Formula & System & Functional & Remark & ΔE$_{seg}$, most stable site, referenced to the like site in bulk CoSi$_{2}$ (negative for binding) [eV] \\
\hline
interstitial F at the Σ3 (112)[1-10] symmetric tilt grain boundary in fluorite CoSi2 & solute coverage 0.96 atoms/nm² & RPBE & not checked against measurements & -2.40 \\